YMoO3 (#62), double counting: following, kelvin: 600 / r2SCAN+DMFT at 600 K, paramagnetic / paramagnet's largest lasting local moment along one axis by DMFT 2.67 μB / largest instantaneous local moment along one axis by DMFT 2.86 μB
NbMoO4 (#65), double counting: following, kelvin: 600 / r2SCAN+DMFT at 600 K, paramagnetic / paramagnet's largest lasting local moment along one axis by DMFT 2.64 μB